Simulation summary

1. bare Cu(111) versus amorphous SiO2 with 4.1 OH per nm², initial uptake of (cyclopentadienyl)tris(dimethylamido)hafnium after the inhibitor acetylacetone (enol) (100 Pa; a layer with a one-molecule gap in each cell wherever it stays), precursor at 10 Pa: transition-state theory on rev-vdW-DF2//r²SCAN+rVV10 (no better than guessing on published processes) (remark: this method missed its lab check on sticking probabilities; first steps on ideal surfaces, not a film's selectivity; one patch of a glass that a learned potential made; the slab has a lower form; this approach missed its lab check on selectivity; uptake on Cu(111) is rough) lg of the substrate-to-substrate uptake rate ratio, Cu(111) divided by SiO2, T = 150 °C -1.6, lg of the substrate-to-substrate uptake rate ratio, Cu(111) divided by SiO2, T = 250 °C -2.5, lg of the substrate-to-substrate uptake rate ratio, Cu(111) divided by SiO2, T = 350 °C -3.1
2. amorphous SiO2 with 4.1 OH per nm², carrying the product of O-H* + Ru(C6H6)(chd) → O-Ru(C6H6)(chd·H)*, reaction Ru(C6H6)(chd·H)* + H2 → RuH(C6H6)* + chd·H2, 1.45 nm² slab cell, gas phase at 10 Pa: transition-state theory on r²SCAN+rVV10 (remark: not checked against measurements; a lower path may exist; one patch of a glass that a learned potential made; the precursor's own reaction is doubtful; the reference surface relaxed to a lower form; the slab has a lower form) log10(net TOF / s⁻¹) at 150 °C, without competing reactions -9.3, log10(net TOF / s⁻¹) at 250 °C, without competing reactions -6.6, log10(net TOF / s⁻¹) at 350 °C, without competing reactions -4.8, log10(net TOF / s⁻¹) at 450 °C, without competing reactions -3.4
3. Ga1 Sb1, F on the Sb site, uncharged, F shifted off its lattice site, akin to an interstitial next to a vacancy, 1E20 defects per cm³: HSE06 (partly with r²SCAN force constants) + T-matrix and Boltzmann transport (remark: the same calculation in r2SCAN missed its lab check; from a small supercell, whose images affect the defect strongly) lattice thermal conductivity κ_L at 300 K in the mass-only approximation for defect scattering 30.2 W/m-K, lattice thermal conductivity at 300 K with defect scattering from force-constant changes only 12.2 W/m-K
4. gas-phase dissociative ionization e⁻ + Ta(NtBu)Cl → TaCl⁺ + NtBu + 2 e⁻: ωB97M-V//ωB97X-D3(BJ) (remark: not checked against measurements; spin-contaminated) thermodynamic threshold (T = 0 K) 13.37 eV
5. gas-phase dissociative electron attachment e⁻ + C2H3F → CH2=CF⁻ + H, parent molecule: fluoroethylene: r²SCAN-D4//ωB97X-D3(BJ) (remark: not checked against measurements) thermodynamic threshold (T = 0 K) 3.27 eV
6. B-Nb2O5: RPBE//rev-vdW-DF2 (remark: not checked against measurements; has imaginary modes) E_form -2.47 eV atom⁻¹ [lab value: Nb2O5 (high-temperature form, P2/m): formation enthalpy -454 kcal/mol (298 K)]
7. lone tungsten adatom at a close-packed W(110) step: transition-state theory on RPBE with r²SCAN+rVV10's prefactor (remark: the same calculation in r2SCAN+rVV10 missed its lab check on barriers) per-path rate constant for adatom hopping on the terrace at 25 °C 0.00022 s⁻¹, per-path rate constant for adatom hopping on the terrace at 100 °C 0.33 s⁻¹, per-path rate constant for adatom hopping on the terrace at 250 °C 1400 s⁻¹, per-path rate constant for adatom hopping on the terrace at 400 °C 150000 s⁻¹
8. a-HfO2 with an OH site density of 6.7 sites/nm², inhibitor layer of pivalic acid (bound by tBuCOOH + OH* → C5H9O2* + H2O), 1.19 nm² of surface per supercell: rev-vdW-DF2//r²SCAN+rVV10 (remark: r2SCAN+rVV10 missed its lab check on layers' densities and losses; one patch of a glass that a learned potential made) reaction energy per additional molecule on increasing the coverage from 0 to 0.8 nm⁻² -0.62 eV, reaction energy per additional molecule on increasing the coverage from 0.8 to 1.7 nm⁻² -0.73 eV, reaction energy per additional molecule on increasing the coverage from 1.7 to 2.5 nm⁻² -0.67 eV, reaction energy per additional molecule on increasing the coverage from 2.5 to 3.3 nm⁻² -0.56 eV, reaction energy per additional molecule on increasing the coverage from 3.3 to 4.2 nm⁻² 0.72 eV